DFT results

| formula | space group | method | remark | top optical phonon [cm-1] |
|---|---|---|---|---|
| M'-LuTaO4 | P2/c | DFT-r2SCAN | without LO-TO splitting | 821 |